1. initially bare TiN(100), then modified (N replaced by 3 F: 5.6 per nm²), recoil ejection of F from the surface, F atom 0.02 Å below the topmost atom, with 1 F-Ti bond to the surface, 8.328 eV recoil along the outward surface normal, 0.71 nm² cell, 0 K, single trajectory: r2SCAN molecular dynamics (remark: the fragment may still share charge with the slab where its flight was stopped) local magnetic moment in the atomic spheres of the F at 54.48 fs 0.35 μ_B, local magnetic moment in the atomic spheres of the F at 66.41 fs 0.39 μ_B
2. Si0.5Ge0.5(100)-(2×1), with one H on each dimer atom, then modified (H replaced by F: 3.3 per nm²), recoil ejection of F from the surface, kick along the outward normal to the F atom, which has 1 F-Si bond to the surface and is outermost, 1.22 nm² cell at 0 K, one trajectory after a recoil of 6.813 eV: r2SCAN molecular dynamics local magnetic moment in the atomic spheres of the F at 6.77 fs 0.00 μ_B, local magnetic moment in the atomic spheres of the F at 14.89 fs 0.00 μ_B, local magnetic moment in the atomic spheres of the F at 23.89 fs 0.00 μ_B, local magnetic moment in the atomic spheres of the F at 35.89 fs 0.44 μ_B, local magnetic moment in the atomic spheres of the F at 50.89 fs 0.51 μ_B, local magnetic moment in the atomic spheres of the F at 67.39 fs 0.54 μ_B